First-principles data

NbB2 (P6/mmm, No. 191), Cl at an interstitial site, p(Cl2) = 1 bar, compound formation neglected / RPBE on rescaled r2SCAN geometries (remark: not checked against measurements; the real crystal is probably full of vacancies, unlike this ideal one; the small cell strains the interstitial, raising its energy) / common logarithm of the equilibrium Cl-to-host atom ratio in solid solution at 100 °C: -157.9 / common logarithm of the equilibrium Cl-to-host atom ratio in solid solution at 400 °C: -89.8 / common logarithm of the equilibrium Cl-to-host atom ratio in solid solution at 800 °C: -58.2
gas-phase dissociation YH(NMe2)2 → Y(NMe2)2 + H / B2GP-PLYP-D3(BJ)//ωB97X-D3(BJ) (remark: not checked against measurements) / bond dissociation energy D_0: 2.96 eV
reaction Ru(cod)(CO)3* → Ru(cod)(CO)2* + CO* on Ru(0001) precovered with 7.5 CO per nm², 1.59 nm² cell, cod: 1,5-cyclooctadiene / harmonic transition-state theory on optB88-vdW//rev-vdW-DF2 (remark: the same calculation in rev-vdW-DF2 missed its lab check on clean surfaces' barriers; may be too fast, as any rise to the separated fragments isn't counted) / log10(sr) at 300 °C, with sr the reactive sticking coefficient without blocking by the layer: 0.0
amorphous InGaZnO_x (In/Ga/Zn molar ratio 1/1/2), H atom (neighbours Ga at 1.69 Å (which has 3 O), Zn at 1.85 Å (3 O), Zn at 1.92 Å (3 O); nearest O at 2.55 and 2.73 Å) at an O vacancy with one H 3.4 Å away (charge 0; as H on metal; the missing O was bonded to 1 Ga and 3 Zn; the metals nearest to the vacant site are Zn at 1.8 Å, Ga at 1.8 Å, Zn at 2.9 Å, Zn at 3.4 Å and Zn at 3.4 Å) / LAK on r2SCAN geometries (remark: not checked against measurements; a learned potential made the glass; this form is never the stable one in HSE06) / one-third of the trace of the ¹H hyperfine tensor: 3.5 MHz / principal value of A(¹H) with the smallest magnitude: 2.3 MHz / ¹H A-tensor principal value (middle by absolute value): 2.6 MHz / ¹H hyperfine coupling tensor principal component (largest in magnitude): 5.7 MHz
reaction MoCp(CO)2(NO)* → MoCp(CO)2* + NO* on Mo(321) precovered with 6.6 CO per nm², supercell area of 1.67 nm² / rev-vdW-DF2 (remark: this method missed its lab check on clean surfaces' barriers; the saddle has no imaginary mode on a rigid slab; the layer rearranges into a higher form than its reference, and a lower one may exist) / barrier height from the adsorbed reactant to the transition state: 0.87 eV / ETS relative to the gas-phase reactant: -4.13 eV
Si-terminated tetragonal WSi2(112) with subsurface interstitial N, N coverage 9.7 atoms/nm² (8 per cell), most weakly bound atom at its most stable site 2.15–4.3 Å below the surface, the rest staying adsorbed / BEEF-vdW on rescaled rev-vdW-DF2 geometries (remark: the same calculation in rev-vdW-DF2 missed its lab check on pure metals; the layer reconstructs the surface, and other reconstructions may be lower; reference state: metastable, as a structure with one of the layer's atoms under the surface lies lower) / energy relative to adsorbed N: 2.73 eV
Al7BN8 (Cm, No. 8), Ni at an interstitial site, ordered alloy / G₀W₀@r2SCAN + r2SCAN relaxation energies (remark: a lower state may be missing; less sure for a partly filled d or f shell; a charge may not be stable; the carriers may be the host's own; the host's gap may be too narrow; not converged with the cell's size; not checked against measurements) / ε(-/2-) − Ev: 5.15 eV
Si(001)-2×1 with the top layer replaced by Ge, H-covered elsewhere, band of the rock of SiH2 bonded to two Ge (one mode per cell) at the reacting site before the step SiH2* → Si* + H2(g) (bridging the two atoms of one dimer (Ge and Ge)), 2.4 nm² surface cell / r2SCAN+rVV10 (remark: not checked against measurements) / per-cell infrared absorption intensity for light polarized normal to the surface: 0.0 km/mol